First-principles data

formula & symmetry & case & method & remark & lowest optical phonon frequency at Γ (imaginary shown as negative) [cm⁻¹] \\
\hline
PbSc2Te4 & R-3m & - & r2SCAN+rVV10 & - & 40.65 \\
alpha-disodium disulfide & No. 189 & under 2 GPa pressure & PET-OMAD-S (machine-learned potential) & - & 62.13 \\
GaAlSb2 & No. 156 & - & r2SCAN meta-GGA & - & 47.07 \\
Ga & Cmce & -2.4% biaxial strain in the (001) plane & SevenNet-0 (machine-learned potential) & doubtful: it relaxed to a cell whose proportions differ from the given one's by over 8% & 61.33 \\